Simulation summary

VSn<sub>3</sub>O<sub>8</sub> (space group Immm); MACE-MPA-0 (machine-learned potential) (remark: doubtful: the cell and its end members may not have kept one structure); enthalpy of mixing ΔH<sub>mix</sub> from the P42/mnm end members SnO<sub>2</sub> and VO<sub>2</sub> 10.21 meV/atom